DFT results

When Au2Zn3 (Cmcm, no. 63) is calculated with r2SCAN meta-GGA, the zz component of the Au electric-field-gradient tensor in its principal axis system is -12.1 ×10²¹ V/m², the η_Q(Au) is 0.20, the magnitude of the Au quadrupole coupling constant is 160 MHz and the highest NQR transition frequency for Au is 80.3 MHz. We ran r2SCAN meta-GGA on V2Rh3Pt3 (P-6m2, no. 187) and found that its zz component of the Pt electric-field-gradient tensor in its principal axis system is 4.22 ×10²¹ V/m² and its η_Q(Pt) is 0.74. We ran r2SCAN meta-GGA on LaIr2Si2N (I4/mmm, no. 139) and found that its zz component of the Ir electric-field-gradient tensor in its principal axis system is 4.22 ×10²¹ V/m² and its η_Q(Ir) is 0.00. We ran r2SCAN meta-GGA on Ca2PtAg (P2_1/m, no. 11) and found that its zz component of the Pt electric-field-gradient tensor in its principal axis system is 10.4 ×10²¹ V/m² and its η_Q(Pt) is 0.13. When SrCa2Ir (Pnma) is calculated with r2SCAN meta-GGA, the zz component of the Ir electric-field-gradient tensor in its principal axis system is 9.50 ×10²¹ V/m², the η_Q(Ir) is 0.08, the magnitude of the Ir quadrupole coupling constant is 187 MHz and the highest NQR transition frequency for Ir is 93.8 MHz. When Cs2Au2SeS (Amm2, no. 38) is calculated with r²SCAN+rVV10, the zz component of the Au electric-field-gradient tensor in its principal axis system is -52.9 ×10²¹ V/m², the η_Q(Au) is 0.12, the magnitude of the Au quadrupole coupling constant is 700 MHz and the highest NQR transition frequency for Au is 351 MHz. When MgNbPt6 (P4/mmm, no. 123) is calculated with r2SCAN meta-GGA, the zz component of the Nb electric-field-gradient tensor in its principal axis system is -0.07 ×10²¹ V/m². When Ba4PtZn3 (Pmm2, no. 25) is calculated with r2SCAN meta-GGA, the zz component of the Pt electric-field-gradient tensor in its principal axis system is -17.3 ×10²¹ V/m² and the η_Q(Pt) is 0.78. We ran r2SCAN meta-GGA on Sc6PtAl5 (Cmmm, no. 65) and found that its zz component of the Pt electric-field-gradient tensor in its principal axis system is -4.51 ×10²¹ V/m² and its η_Q(Pt) is 0.49. We ran r2SCAN meta-GGA on IrPTe (Pbca) and found that its zz component of the Ir electric-field-gradient tensor in its principal axis system is -8.53 ×10²¹ V/m², its η_Q(Ir) is 0.93, its magnitude of the Ir quadrupole coupling constant is 168 MHz and its highest NQR transition frequency for Ir is 95.6 MHz. When La3Mg3Ir2Pt (P-62m, no. 189) is calculated with r2SCAN meta-GGA, the zz component of the Pt electric-field-gradient tensor in its principal axis system is 8.22 ×10²¹ V/m² and the η_Q(Pt) is 0.00. We ran r2SCAN meta-GGA on Ti2Rh5Ir (Amm2, no. 38) and found that its zz component of the Ir electric-field-gradient tensor in its principal axis system is -5.32 ×10²¹ V/m², its η_Q(Ir) is 0.24, its magnitude of the Ir quadrupole coupling constant is 105 MHz and its highest NQR transition frequency for Ir is 53.0 MHz. We ran r2SCAN meta-GGA on Nb8Au (I4/mmm, no. 139) and found that its zz component of the Au electric-field-gradient tensor in its principal axis system is 14.1 ×10²¹ V/m², its η_Q(Au) is 0.00, its magnitude of the Au quadrupole coupling constant is 186 MHz and its highest NQR transition frequency for Au is 93.1 MHz. When HgSe (Pm-3n, no. 223) is calculated with r²SCAN+rVV10, the zz component of the Hg electric-field-gradient tensor in its principal axis system is -13.6 ×10²¹ V/m², the η_Q(Hg) is 0.00, the magnitude of the Hg quadrupole coupling constant is 127 MHz and the highest NQR transition frequency for Hg is 63.7 MHz. We ran r2SCAN meta-GGA on CaHg4F10 (I4/m, no. 87) and found that its zz component of the Hg electric-field-gradient tensor in its principal axis system is 0.59 ×10²¹ V/m², its η_Q(Hg) is 0.94, its magnitude of the Hg quadrupole coupling constant is 5.49 MHz and its highest NQR transition frequency for Hg is 3.12 MHz. We ran r²SCAN+U on Na2HgMnCl6 (P21/c) and found that its zz component of the Hg electric-field-gradient tensor in its principal axis system is -6.22 ×10²¹ V/m² and its η_Q(Hg) is 0.89. We ran r2SCAN meta-GGA on TbIrSi (Pnma, no. 62) and found that its zz component of the Ir electric-field-gradient tensor in its principal axis system is -13.8 ×10²¹ V/m², its η_Q(Ir) is 0.97, its magnitude of the Ir quadrupole coupling constant is 272 MHz and its highest NQR transition frequency for Ir is 156 MHz. We ran r2SCAN meta-GGA on ScAuGa2 (Cmcm, no. 63) and found that its zz component of the Au electric-field-gradient tensor in its principal axis system is 9.14 ×10²¹ V/m² and its η_Q(Au) is 0.58. When TlHg2InF8 (P-1) is calculated with r2SCAN meta-GGA, the zz component of the Hg electric-field-gradient tensor in its principal axis system is 31.6 ×10²¹ V/m², the η_Q(Hg) is 0.92, the magnitude of the Hg quadrupole coupling constant is 295 MHz and the highest NQR transition frequency for Hg is 167 MHz. When PtAg4Zn5 (P4/mmm, no. 123) is calculated with r2SCAN meta-GGA, the zz component of the Pt electric-field-gradient tensor in its principal axis system is 10.6 ×10²¹ V/m² and the η_Q(Pt) is 0.00. When NiRhIr (I4mm, no. 107) is calculated with r2SCAN meta-GGA, the zz component of the Ir electric-field-gradient tensor in its principal axis system is 3.72 ×10²¹ V/m² and the η_Q(Ir) is 0.00. When W2IrPt (Pmm2, no. 25) is calculated with r2SCAN meta-GGA, the zz component of the Ir electric-field-gradient tensor in its principal axis system is -3.29 ×10²¹ V/m², the η_Q(Ir) is 0.03, the magnitude of the Ir quadrupole coupling constant is 64.9 MHz, the highest NQR transition frequency for Ir is 32.4 MHz, the zz component of the Pt electric-field-gradient tensor in its principal axis system is 18.6 ×10²¹ V/m² and the η_Q(Pt) is 0.16. We ran r2SCAN meta-GGA on Nb12AuGa3 (Pmmm) and found that its zz component of the Au electric-field-gradient tensor in its principal axis system is 4.34 ×10²¹ V/m², its η_Q(Au) is 0.44, its magnitude of the Au quadrupole coupling constant is 57.4 MHz and its highest NQR transition frequency for Au is 29.6 MHz. We ran r2SCAN meta-GGA on Rh2PtSn4 (R-3m) and found that its zz component of the Pt electric-field-gradient tensor in its principal axis system is -25.6 ×10²¹ V/m² and its η_Q(Pt) is 0.00.